Calculated properties

Formula & Symmetry & measured & Method & Remark & Result \\
\hline
CoNiAl6 & R3m & - & EAM (force field) & - & elastic modulus C$_{44}$ 28.36 GPa; Poisson's ratio (Voigt–Reuss–Hill average) 0.314; aggregate compressional wave velocity V$_P$ 5.387 km s⁻¹; polycrystalline shear wave velocity 2.807 km s⁻¹; Θ$_D$ (elastic) 376.4 K \\
Mo8Cr & I4/mmm & - & SevenNet-l3i5 (machine-learned potential) & - & elastic modulus C$_{44}$ 26.05 GPa; Poisson's ratio (Voigt–Reuss–Hill average) 0.434; aggregate compressional wave velocity V$_P$ 5.648 km s⁻¹; polycrystalline shear wave velocity 1.928 km s⁻¹; Θ$_D$ (elastic) 261.9 K \\
VCaRbCl$_6$ & #149 & - & PET-OMat-S (machine-learned potential) & - & elastic modulus C$_{44}$ 5.96 GPa; Poisson's ratio (Voigt–Reuss–Hill average) 0.322; aggregate compressional wave velocity V$_P$ 3.143 km s⁻¹; polycrystalline shear wave velocity 1.609 km s⁻¹; Θ$_D$ (elastic) 168.9 K \\
anatase-type TaNO & - & - & r2SCAN meta-GGA & - & elastic modulus C$_{44}$ 49.72 GPa; Poisson's ratio (Voigt–Reuss–Hill average) 0.349; aggregate compressional wave velocity V$_P$ 6.018 km s⁻¹; polycrystalline shear wave velocity 2.895 km s⁻¹; Θ$_D$ (elastic) 410.5 K \\
Al$_2$Ag$_2$Y & #129 & - & PET-OMAD-S (machine-learned potential) & - & elastic modulus C$_{44}$ 45.59 GPa; Poisson's ratio (Voigt–Reuss–Hill average) 0.353; aggregate compressional wave velocity V$_P$ 4.523 km s⁻¹; polycrystalline shear wave velocity 2.158 km s⁻¹; Θ$_D$ (elastic) 269.4 K \\
Ga$_2$GeSe & #122 & - & MACE-MPA-0 (machine-learned potential) & - & elastic modulus C$_{44}$ 25.01 GPa; Poisson's ratio (Voigt–Reuss–Hill average) 0.332; aggregate compressional wave velocity V$_P$ 3.756 km s⁻¹; polycrystalline shear wave velocity 1.885 km s⁻¹; Θ$_D$ (elastic) 216.2 K \\
NbTaC & #156 & - & PET-OMAD-S (machine-learned potential) & - & elastic modulus C$_{44}$ 65.86 GPa; Poisson's ratio (Voigt–Reuss–Hill average) 0.314 \\
Ga$_4$Cr$_2$Sc & #139 & - & MACE-MPA-0 (machine-learned potential) & - & elastic modulus C$_{44}$ 56.64 GPa; Poisson's ratio (Voigt–Reuss–Hill average) 0.263; aggregate compressional wave velocity V$_P$ 5.246 km s⁻¹; polycrystalline shear wave velocity 2.974 km s⁻¹; Θ$_D$ (elastic) 400.3 K \\
SrHOBr & P63mc & - & SevenNet-0 (machine-learned potential) & - & elastic modulus C$_{44}$ 8.98 GPa; Poisson's ratio (Voigt–Reuss–Hill average) 0.313; aggregate compressional wave velocity V$_P$ 3.688 km s⁻¹; polycrystalline shear wave velocity 1.925 km s⁻¹; Θ$_D$ (elastic) 232.5 K \\
SrCaGe & P-62m & - & DFT (PBEsol) & - & elastic modulus C$_{44}$ 30.47 GPa; Poisson's ratio (Voigt–Reuss–Hill average) 0.216; aggregate compressional wave velocity V$_P$ 4.297 km s⁻¹; polycrystalline shear wave velocity 2.586 km s⁻¹; Θ$_D$ (elastic) 274.8 K \\
Cu$_2$WTi$_3$ & #123 & - & EAM (force field) & doubtful: it relaxed to a cell whose proportions differ from the given one's by over 8% & elastic modulus C$_{44}$ 88.91 GPa; Poisson's ratio (Voigt–Reuss–Hill average) 0.322 \\
HfNb7Al2C6 & P3m1 & - & PET-OMat-S (machine-learned potential) & - & elastic modulus C$_{44}$ 145.4 GPa; Poisson's ratio (Voigt–Reuss–Hill average) 0.229 \\
Ni2HfGe2 & I4/mmm & - & SevenNet-0 (machine-learned potential) & - & elastic modulus C$_{44}$ 31.20 GPa; Poisson's ratio (Voigt–Reuss–Hill average) 0.424; aggregate compressional wave velocity V$_P$ 4.436 km s⁻¹; polycrystalline shear wave velocity 1.611 km s⁻¹; Θ$_D$ (elastic) 222.0 K \\
LaYO3 & P-6m2 & - & r2SCAN meta-GGA & - & elastic modulus C$_{44}$ 27.12 GPa; Poisson's ratio (Voigt–Reuss–Hill average) 0.343; aggregate compressional wave velocity V$_P$ 5.909 km s⁻¹; polycrystalline shear wave velocity 2.886 km s⁻¹; Θ$_D$ (elastic) 351.8 K \\
SnS$_2$ & #137 & - & DFT-LDA & - & elastic modulus C$_{44}$ 16.04 GPa; Poisson's ratio (Voigt–Reuss–Hill average) 0.298 \\
ZnHg$_2$CdS$_4$ & #156 & - & DFT (PBEsol) & - & elastic modulus C$_{44}$ 16.30 GPa; Poisson's ratio (Voigt–Reuss–Hill average) 0.365; aggregate compressional wave velocity V$_P$ 3.760 km s⁻¹; polycrystalline shear wave velocity 1.733 km s⁻¹; Θ$_D$ (elastic) 202.7 K \\
Cu$_2$Ag$_5$Co$_7$ & #156 & - & SevenNet-l3i5 (machine-learned potential) & - & elastic modulus C$_{44}$ 31.11 GPa; Poisson's ratio (Voigt–Reuss–Hill average) 0.370 \\
Mn$_2$VAs & #225 & - & DFT (PBEsol) & - & elastic modulus C$_{44}$ 96.51 GPa; Poisson's ratio (Voigt–Reuss–Hill average) 0.323; aggregate compressional wave velocity V$_P$ 6.834 km s⁻¹; polycrystalline shear wave velocity 3.491 km s⁻¹; Θ$_D$ (elastic) 518.9 K \\
ZnRhHfSc & #99 & - & PET-OMat-S (machine-learned potential) & - & elastic modulus C$_{44}$ 47.85 GPa; Poisson's ratio (Voigt–Reuss–Hill average) 0.354 \\
In$_5$PAs$_2$Sb$_2$ & #119 & - & PET-OMat-S (machine-learned potential) & - & elastic modulus C$_{44}$ 30.03 GPa; Poisson's ratio (Voigt–Reuss–Hill average) 0.285; empirically estimated Vickers hardness 3.343 GPa; aggregate compressional wave velocity V$_P$ 3.746 km s⁻¹; polycrystalline shear wave velocity 2.054 km s⁻¹; Θ$_D$ (elastic) 215.7 K \\
AuNi$_2$MgN & #123 & - & MACE-MPA-0 (machine-learned potential) & - & elastic modulus C$_{44}$ 41.34 GPa; Poisson's ratio (Voigt–Reuss–Hill average) 0.317 \\
ReK$_2$RbO$_4$ & #82 & - & DFT (PBEsol) & - & elastic modulus C$_{44}$ 13.18 GPa; Poisson's ratio (Voigt–Reuss–Hill average) 0.306; aggregate compressional wave velocity V$_P$ 3.382 km s⁻¹; polycrystalline shear wave velocity 1.788 km s⁻¹; Θ$_D$ (elastic) 222.2 K \\
chalcopyrite AgGaS2 & I-42d & C44 24.1 GPa (chalcopyrite, Brillouin scattering), Poisson's ratio 0.37, Debye temperature 255 K (single crystal) & DFT (PBEsol) & - & elastic modulus C$_{44}$ 26.93 GPa; Poisson's ratio (Voigt–Reuss–Hill average) 0.363; aggregate compressional wave velocity V$_P$ 4.608 km s⁻¹; polycrystalline shear wave velocity 2.137 km s⁻¹; Θ$_D$ (elastic) 260.0 K \\
TaNiSi & P-62m & - & SevenNet-l3i5 (machine-learned potential) & - & elastic modulus C$_{44}$ 96.37 GPa; Poisson's ratio (Voigt–Reuss–Hill average) 0.358; aggregate compressional wave velocity V$_P$ 5.115 km s⁻¹; polycrystalline shear wave velocity 2.404 km s⁻¹; Θ$_D$ (elastic) 337.8 K \\